Computed values

Formula & Space group & System & Method & Work function [eV] \\
\hline
orthorhombic Mg8 Pd2 Sn3 & Cmmm & (1 0 0) facet, 13.0 Å thick film & r²SCAN & 3.90 \\